An In atom (bonded to 5 O; 3.52 Å from the defect) at an O vacancy (charge 0; the missing O was bonded to 1 In and 3 Zn; nearest metals Zn at 1.7 Å, Zn at 1.9 Å, In at 2.0 Å, Zn at 2.5 Å and Ga at 3.5 Å) in InGaZnO₄ (amorphous) was studied in LAK on r2SCAN geometries (remark: such values missed their lab check, which had only other elements; a learned potential made the glass; it may ionize in a larger cell), where its C_Q(¹¹⁵In) equals 136 MHz.